Simulation summary

antiparallel bilayer of MgBr2 on HfSe2 with its upper layer shifted 7/12 of the cell's long diagonal from AbC CbA stacking, sites lettered from the bottom, anions in capitals, strained to a common lattice, AbC AcB is at 1/3 / r2SCAN+rVV10 (remark: not checked against measurements) / energy relative to AbC AcB stacking: 11.86 meV per unit cell / interlayer spacing between the facing atomic planes: 3.344 Å / electrostatic potential step (vacuum above minus below): 79.9 mV
ZrSSe(S-Zr-Se)/HfSe2, halfway between AbC AcB and AbC BaC, ZrSSe on top and its atoms listed from the bottom, sites lettered from the bottom, anions in capitals, strained to a common lattice / rev-vdW-DF2 (remark: not checked against measurements; sensitive to the choice of valence shells) / energy relative to AbC AcB stacking: 10.31 meV per unit cell / interlayer spacing between the facing atomic planes: 3.132 Å